First-principles data

- trigonal TaWMoP3 [P3m1, trigonal]: DFT (PBEsol) (remark: doubtful: the k-mesh, or the interpolation on it, may be too coarse) DOS within ~0.2 eV of E_F 0.437 states/eV per atom
- tetragonal BTO [P4mm, tetragonal]: DFT (PBEsol) lattice constant a 3.959 Å, lattice constant c 4.037 Å, theoretical density 6.119 g/cm3, average nearest-neighbor distance ⟨d_NN⟩ 2.089 Å [expt.: a = 3.992, c = 4.032 Å (tetragonal perovskite), density = 6.06 g/cm³ (tetragonal, single crystal, 299 K)]
- tetragonal BaCuSnO4 [I4mm, tetragonal]: DFT (PBEsol) V/N 13.6 A^3/atom
- orthorhombic TaWN2 [Pmm2, orthorhombic], -1.5% isotropic strain within the (100) plane: rev-vdW-DF2 V/N 10.2 A^3/atom